DFT results

compound  space group  system  method  remark  result
gas-phase reaction MoO2(Me-amd)2 → MoO2(Me-amd) + Me-amd  -  Me-amd: N,N'-dimethylacetamidinato  a collision-limit estimate on PBE0-D3(BJ)  not checked against measurements  log10(k∞,max/s⁻¹) at 200 °C -8.2; log10(k∞,max/s⁻¹) at 300 °C -3.1; log10(k∞,max/s⁻¹) at 400 °C 0.4
atomic F adsorbed on clean Ru(0001)  -  coverage of 0.99 nm⁻²  r2SCAN+rVV10  -  d_min(F_ads-Ru_surf) 2.23 Å
reaction AlH(NCO)(g) → Al(NCO)(g) + H(g)  -  -  PBE0-D3(BJ)//ωB97X-D3(BJ)  not checked against measurements  ΔE_diss(0 K) 1.61 eV
gaseous Ge(OH)(OtBu)⁺  -  doublet, cation of: (tert-butoxo)(hydroxo)germanium  ωB97X-D3(BJ)  -  zero-point vibrational energy 3.792 eV
gaseous SnCl3(OEt)  -  name: trichloro(ethoxo)tin  ωB97M-V//ωB97X-D3(BJ)  not checked against measurements; the ion is at best metastable  adiabatic ionization energy (AIE) 9.79 eV
α-aluminium oxide  R-3c, No. 167  calcium-on-aluminum substitution, charge -1, atom: O with 3 Al at 1.79 to 1.91 Å and 1 Ca at 2.08 Å, 2.1 Å from the defect  PBEsol ΔSCF on r2SCAN geometries  such values missed their lab check  ΔBE(O 1s) vs. defect-free bulk -1.03 eV
CHNH2/Mo(110)  -  -  RPBE//rev-vdW-DF2  the same calculation in rev-vdW-DF2 missed its lab check  formation energy relative to CH4(g), NH3(g) and H2(g) 1.14 eV
the reaction CH3C(CH)CH2* → CH3C(CH)CH* + H* on Al/Sc-terminated Al3Sc(111)  -  -  rev-vdW-DF2  -  length of the breaking C-H bond in the transition state 1.53 Å; magnitude of the TS imaginary frequency with the slab atoms held fixed 831 cm^-1; Bader charge on the adsorbate in the transition state (net) -2.32 e; ZPVE correction to the forward barrier height -0.14 eV
gas-phase reaction SEt → S + Et  -  -  a collision-limit estimate on ωB97M-V//PBE0-D3(BJ)  not checked against measurements  log10(k∞,max/s⁻¹) at 200 °C -16.6; log10(k∞,max/s⁻¹) at 300 °C -10.7; log10(k∞,max/s⁻¹) at 400 °C -6.5
the gas-phase dissociative electron attachment e⁻ + HtBu-amd → tBu-amd⁻ + H  -  parent molecule: N,N'-di-tert-butylacetamidine  B2GP-PLYP-D3(BJ)//ωB97X-D3(BJ)  not checked against measurements  E_th (thermochemical, 0 K) 2.14 eV
one O2 molecule on free-standing pristine monolayer 1H-MoS2  -  -  r2SCAN+rVV10  r2SCAN+rVV10 missed its lab check on the few such cases measured; the gas may also react with the sheet  energy of physisorption (negative if energetically favourable) -0.108 eV
activated complex through which SiH4 oxidatively adds to CoCl2 in the gas phase to yield CoH(SiH3)Cl2  -  sextet path  ωB97X-D3(BJ)  -  r(Si–H) for the bond being broken 1.86 Å; Si-H Mayer bond order (breaking bond) 0.27; forming Co–Si bond length 2.87 Å; Mayer bond order (MBO) of the Co–Si bond being formed 0.37; forming Co–H bond length 1.63 Å; Mayer bond order (MBO) of the Co–H bond being formed 0.72
gaseous MoBr4  -  -  r2SCAN-D4//ωB97X-D3(BJ)  the singlet is spin-contaminated, so the true gap may be twice this  ΔE_ST (singlet minus triplet) 41.5 kJ/mol
the gas-phase abstraction Ta((CH3)3CN)(N(CH3)2)3 + H → Ta((CH3)3CN)(CH3NCH2)(N(CH3)2)2 + H2  -  -  r2SCAN-D4//ωB97X-D3(BJ)  the same calculation in ωB97M-V missed its lab check on transition metals' reaction enthalpies  enthalpy of reaction at 298 K -72.6 kJ/mol
the gas-phase dissociative ionization e⁻ + Sc(OH)3 → Sc(OH)2⁺ + OH + 2 e⁻  -  -  CCSD(T)//ωB97X-D3(BJ)  not checked against measurements  E_th (thermochemical, 0 K) 11.61 eV
Bi(OtBu)3 adsorbed on α-cristobalite SiO2(101) with 4.9 single silanols per nm²  -  adsorbed without dissociation, 0.61/nm²  HSE06-D3//r2SCAN+rVV10  the same calculation in r2SCAN+rVV10 missed its lab check  E_ads (negative for stable adsorption) -1.76 eV
gallium(III) arsenide (GaAs)  F-43m, No. 216  substitutional Zr solute on the Ga site at a coherent (111) twin boundary, polar rotation twin boundary, defect charge +1, with respect to the same defect in the bulk on the lower-energy side  PBEsol on rescaled r2SCAN geometries (VASP)  not checked against measurements; uncertain by about 0.005 eV from the potential step across the fault  E_site (hexagonal stacking, 1.2 Å from the fault midplane toward the anion face) -0.098 eV; segregation energy in a cubic-stacked layer 2.0 Å from the fault centre towards the cation face -0.088 eV
wurtzite-type AlN with magnesium substituted on 16.7% and hafnium on 16.7% of the cation sites  -  (0001) growth plane, 0% biaxial strain, disorder represented by a single quasi-random Al32Mg8Hf8N48 supercell  DFT (r2SCAN)  not checked against measurements  unit-cell parameter a 3.239 Å; c 5.046 Å
single C-for-Ti substitution 4.5 Å deep in the Si-terminated C49-TiSi2(021) slab  -  axes a < c < b, C relaxes off the site  rev-vdW-DF2  this method missed its lab check on pure metals; the real surface would probably be partly covered by its own adatoms  ΔE_f(C_Ti) vs. CH4(g) − 2 H2(g) and solid Ti 5.51 eV
amorphous InGaZnO4 (cooled at 270 K/ps)  -  O atom (bonded to 3 In and 1 Zn; 3.07 Å from the defect) at an O vacancy holding two H (charge 0; as two H on metals; the missing O was bonded to 2 In and 2 Zn; nearest metals Zn at 1.8 Å, Zn at 2.0 Å, In at 2.2 Å, Ga at 3.4 Å and Ga at 3.5 Å)  DFT (r2SCAN)  not checked against measurements; a learned potential made the glass; includes a lasting rearrangement of the glass; with the core hole its sign may differ  initial-state oxygen 1s core-electron binding energy minus its mean value in the film without defects 0.10 eV; initial-state O 1s core-level binding energy shift relative to the same atom in the defect-free structure -0.08 eV
TS of the ligand exchange PtCl2(CO)2(g) + SiH2I2(g) → PtClI(CO)2(g) + SiH2ClI(g)  -  on the singlet potential energy surface  ωB97X-D3(BJ)  -  r(Pt–Cl) for the bond being broken 2.61 Å; Pt-Cl Mayer bond order (breaking bond) 0.36; r(Si–I) for the bond being broken 2.51 Å; Si-I Mayer bond order (breaking bond) 0.89; forming Pt–I bond length 2.70 Å; Mayer bond order (MBO) of the Pt–I bond being formed 0.47
Ge dangling bond with two Ge and one O back bonds near the Ge(001)/HfO2 interface  -  0.4 Å into the Ge from interface 2, the lower (001) face of Ge against HfO2, total charge 0, reaction: Ge• + H2 → Ge-H + H  hybrid DFT (HSE06)  one path at one site in one model; the released atom ends up bonded, not free; not checked against measurements  TS energy referenced to the separated reactants, neutral dangling bond and gas-phase H2 0.89 eV; reaction energy from isolated reactants to isolated products 1.50 eV
the gas-phase dissociative ionization e⁻ + Mg(O2CH)2 → Mg(O2CH)⁺ + O2CH + 2 e⁻  -  -  B2GP-PLYP-D3(BJ)//ωB97X-D3(BJ)  not checked against measurements  E_th (thermochemical, 0 K) 12.76 eV
reaction cyclo[CH2CH2CHCHCH]* → CpH* + H* on Al-terminated θ-CuAl2(001)  -  -  RPBE//rev-vdW-DF2  -  activation energy from the adsorbed reactant 1.17 eV
the gas-phase dissociative electron attachment e⁻ + Ru(allyl)I(CO)3 → RuI(CO)3⁻ + allyl  -  -  B2GP-PLYP-D3(BJ)//ωB97X-D3(BJ)  not checked against measurements  E_th (thermochemical, 0 K) -0.41 eV
gas-phase reaction Rh(MeCp)(chd) → Rh(cyclo[CH2CHCHCHCHCH]) + MeCpH  -  MeCpH: 1-methylcyclopentadiene, chd: 1,3-cyclohexadiene  RPBE//PBE0-D3(BJ)  not checked against measurements; a ground state's spin is unsure  reaction enthalpy at 298 K 269.5 kJ/mol
gaseous GeMe2F⁺  -  singlet, cation of: fluorodimethylgermanium  ωB97X-D3(BJ)  -  distance from the germanium centre to a ligand carbon atom 1.899 Å; Ge–F interatomic distance 1.695 Å; C–Ge–C angle 137 °; angle subtended at Ge by C and F 111 °
gaseous GaMe(iBu)⁺  -  singlet, cation of: isobutyl(methyl)gallium  ωB97X-D3(BJ)  -  net Hirshfeld charge on the Ga atom 0.77 e; Hirshfeld (stockholder) charge of the coordinated methyl group 0.04 e; Hirshfeld charge on the isobutyl ligand 0.19 e
SiH2I2* on tetragonal MoSi2(110) (Mo/Si termination)  -  -  detailed balance with unit sticking on RPBE//rev-vdW-DF2  the same calculation in rev-vdW-DF2 missed its lab check on binding energies  desorption rate constant at 200 °C, log10(k/s⁻¹) 2.1; desorption rate constant at 300 °C, log10(k/s⁻¹) 4.7; desorption rate constant at 400 °C, log10(k/s⁻¹) 6.4
gas-phase dissociation Co(acac)⁻ → Co⁻ + acac  -  acac: acetylacetonato  ωB97M-V//ωB97X-D3(BJ)  not checked against measurements  D(0 K) 3.24 eV
TiO2 (anatase, 8 f.u.) with Ti partially replaced by 1 Ga and 1 V  -  lowest-energy arrangement identified, zero stress, space group P-42m, ideal anatase cell setting with a ≤ b  DFT (LDA)  the same calculation in PBEsol on the r2SCAN+rVV10 structure missed its lab check  optical dielectric constant along the a axis 6.89; ε_∞ (E ∥ b) 6.89; cc component of the high-frequency dielectric tensor ε_∞ 6.49
amorphous In-Ga-O with In:Ga = 1:1  -  In atom (with a share of the trapped electrons; neighbours O at 2.10, 2.20, 2.23 and 2.45 Å; nearest metal In at 2.93 Å; 1.74 Å from the defect) at an O vacancy holding one H (charge -1; as H on metal; the missing O was bonded to 3 In; nearest metals In at 1.7 Å, In at 1.9 Å, In at 2.4 Å, Ga at 3.4 Å and In at 3.4 Å)  LAK ΔSCF on r2SCAN geometries  not checked against measurements; a learned potential made the glass; metals trap two of the electrons, and in HSE06 such forms are almost never as stable as charge +1; without the cell's charged background, about 0.2 eV higher per unit of positive charge  ΔBE(In 3d) relative to the In mean in the defect-free film -0.24 eV